barium osmium iron oxide (BaOsFeO6) (space group P-31m) by PBEsol → spin polarisation near the Fermi level -24.01 %, largest spin moment on one atom 2.155 μB
Ca2Ir4InGe3 (space group P-4m2), -3.6% uniaxial strain along [001] by MACE-MPA-0 (machine-learned potential) → energy relative to the unstrained cell 5.476 meV/atom, uniaxial stress, positive in tension -2.428 GPa
BaAu2SiSe4 (space group I222) by MS0 → hole mass (harmonic mean over directions) 0.507 m_e
CrFe5Pd2 (space group I4/mmm), on the lattice of CrFe5Cu2 by rVV10 (remark: doubtful) → magnetic moment 0.83 μB per atom